DFT results

Q: What does r2SCAN+rVV10 give for K2CrCl4 (C2/m)?
A: The density is 2.06 g/cm³ and the cohesive energy is 3.46 eV/atom.

When TlBiTe2 (R-3m) is measured, the density is 8.06 g/cm³.
Q: What does r2SCAN+rVV10 give for rhombohedral TlBiTe2 (R-3m)?
A: The density is 7.97 g/cm³, the energy above competing phases is -39 meV/atom and the cohesive energy is 2.80 eV/atom.

As measured, AgAsS2 (smithite, C2/c) has a density of 4.88 g/cm³.
Task: estimate the GGA-PBE result for monoclinic AgAsS2 (Cm).
Answer: density 4.85 g/cm³ and cohesive energy 2.97 eV/atom

Task: estimate the GGA-PBE result for Fe3Co4Si (Im-3m).
Answer: density 7.92 g/cm³, energy above competing phases 20 meV/atom, cohesive energy 5.11 eV/atom and states at Fermi level 0.70 per eV per atom